Calculated properties

formula, symmetry, functional, result
C13H15N2O5PS, P-1, r²SCAN+rVV10, V_zz at the P nucleus -3.94 ×10²¹ V/m²; η of the EFG at P 0.59; V_zz at the S nucleus 17.2 ×10²¹ V/m²; η of the EFG at S 0.07; size of the S NMR quadrupolar coupling C_Q 28.9 MHz; highest pure quadrupole resonance frequency of sulfur 14.5 MHz
HgPdTeO6, P-31c, DFT (r2SCAN), V_zz at the Te nucleus 6.26 ×10²¹ V/m²; η of the EFG at Te 0.00; V_zz at the O nucleus -14.4 ×10²¹ V/m²; η of the EFG at O 0.28; size of the O NMR quadrupolar coupling C_Q 8.92 MHz; highest pure quadrupole resonance frequency of oxygen 2.64 MHz